Calculated properties

## amorphous InGaZnO4 quenched at 3 K/ps, O atom (bonded to 1 Ga and 2 Zn; 3.41 Å from the defect) at interstitial H (charge -1; as H on metal; nearest metals Ga at 1.6 Å, Zn at 2.0 Å, Zn at 2.4 Å, Ga at 3.1 Å and Zn at 3.1 Å)
HSE06 on r2SCAN geometries results
remark: such values missed their lab check; a learned potential made the glass; usually not the lowest form at this charge
¹⁷O C_Q: -4.07 MHz